DFT results

a free-standing Hf0.5Zr0.5O2 slab (parent phase: monoclinic P21/c, orientation: (101), cation layers: 8) (clean surfaces, Hf and Zr occupying alternate lattice planes) was studied in r2SCAN+rVV10 (remark: not checked against measurements), where its average bond length of 2-fold coordinated surface O equals 1.99 Å, its mean QTAIM charge of surface O with 2 nearest-neighbour cations equals -1.26 e, its average bond length of 3-fold coordinated surface O equals 2.13 Å, its mean QTAIM charge of surface O with 3 nearest-neighbour cations equals -1.32 e, its average bond length of 4-fold coordinated surface O equals 2.19 Å and its mean QTAIM charge of surface O with 4 nearest-neighbour cations equals -1.36 e.
Within r2SCAN+rVV10, a free-standing (001) slab of polar orthorhombic (Pca21) HfO2 with 8 cation layers (P ∥ c, 1×2 cell, 1 O²⁻ moved (P− face → P+ face) per 52 Å²) (remark: not checked against measurements) is found to have an average bond length of 2-fold coordinated O at the negative polar surface of 2.00 Å, a mean Bader charge on O atoms coordinated to 2 cations on the negatively poled surface of -1.23 e, an average bond length of 3-fold coordinated O at the negative polar surface of 2.15 Å, a mean Bader charge on O atoms coordinated to 3 cations on the negatively poled surface of -1.34 e, an average bond length of 4-fold coordinated O at the negative polar surface of 2.19 Å and a mean Bader charge on O atoms coordinated to 4 cations on the negatively poled surface of -1.36 e.
Within r2SCAN+rVV10, a free-standing (111) film of 5 cation layers cut from polar orthorhombic (Pca21) ZrO2 (polar axis c, with 1 × (O²⁻ added on the positive face and O²⁻ taken off on the negative face) per 46 Å² cell) (remark: not checked against measurements) is found to have an average bond length of 2-fold coordinated O at the positive polar surface of 2.00 Å, a mean Bader charge qB of μ_2-O at the surface on the positive side of the polarization of -1.30 e, an average bond length of 3-fold coordinated O at the positive polar surface of 2.19 Å, a mean Bader charge qB of μ_3-O at the surface on the positive side of the polarization of -1.36 e, an average bond length of 4-fold coordinated O at the positive polar surface of 2.18 Å and a mean Bader charge qB of μ_4-O at the surface on the positive side of the polarization of -1.35 e.